Formula & Space group & lab value & Method & Result \\
\hline
zircon-type BNbO4 & - & - & HSE06 & computed min. direct gap 4.27 eV \\
Cd4CsSb3 & P4/mmm, #123 & - & HSE06 & computed min. direct gap 0.08 eV \\
BCu3S3 & C222_1, #20 & - & HSE06 & computed min. direct gap 2.10 eV; mass density 4.90 g/cm3; decomposition energy ΔE_d (compound minus competing phases) 112 meV/atom \\
BLi3O3 & R3, #146 & - & HSE06 & computed min. direct gap 7.63 eV \\
Rb2KFeF6 & Fm-3m & - & PBE & computed min. direct gap 1.74 eV \\
Rb2LiInI6 & Fm-3m & - & HSE06 & computed min. direct gap 1.29 eV \\
AgCoF5 & C2/c, #15 & - & r2SCAN & computed min. direct gap 0.93 eV \\
Hg3I2Te2 & I2_13, #199 & Hg3I2Te2 (monoclinic, C2/c): band gap = 2.1 eV, density = 7.508 g/cm³ (calculated from X-ray cell) & HSE06+D3 & computed min. direct gap 2.43 eV; mass density 7.66 g/cm3; decomposition energy ΔE_d (compound minus competing phases) 6 meV/atom \\
ordered CoI0.75Br2.25 & R32, #155 & - & HSE06 & computed min. direct gap 2.12 eV; bandgap calculated with spin–orbit coupling (SOC) 1.96 eV \\
CsKO11P4 & C2, #5 & - & r2SCAN & computed min. direct gap 5.64 eV \\
Bi2F17Na2Sc3 & P-1, #2 & - & HSE06 & computed min. direct gap 6.57 eV \\
AgIn2LiTe4 & I-42m, #121 & - & HSEsol & computed min. direct gap 1.24 eV; mass density 5.50 g/cm3 \\